{"formula": "underdense amorphous InGaZnO4 of density 4.75 g/cm³", "case": "In atom (bonded to 5 O; 2.82 Å from the defect) at interstitial H (charge +1; as a hydroxyl; nearest metals Zn at 2.5 Å, Ga at 2.6 Å, Zn at 2.6 Å, In at 2.6 Å and In at 2.8 Å)", "xc": "r²SCAN", "remark": "such values missed their lab check, which had only other elements; a learned potential made the glass", "C_Q (e²qQ/h) of ¹¹⁵In [MHz]": 103, "ηQ": 0.80}